Simulation summary

r²SCAN+rVV10 predicts that 4H-SiC(000-1), with one H on each top C atom, after adsorbing 1.0 HCl per nm² (0.98 nm² cell) (remark: a rebuilt layer, which a real surface needn't reach; from a provisional projection; on the hexagonally stacked one of this polytype's two terraces) has a back-bond strength as mean ICOHP before modification, Si–C bonds that stay intact at surface Si bonding to 1 added Cl of -7.27 eV and a post-modification mean ICOHP of surviving back bonds to C at surface Si bonded to 1 added Cl of -7.30 eV.
r²SCAN+rVV10 gives diamond (100) surface, initially bare with (2×1) symmetric dimers, with 19.8 × 10¹⁴ Cl atoms/cm² adsorbed (surface unit cell of 1.01 nm²) (remark: a rebuilt layer, which a real surface needn't reach; from a provisional projection; r2SCAN+rVV10's magnetism here may be an artefact) an initial-state average ICOHP of the back bonds to C left unbroken, for surface C that gains 1 added Cl neighbours of -11.30 eV and an ICOHP_avg,after of retained C–C back bonds for surface C coordinated by 1 added Cl of -10.86 eV.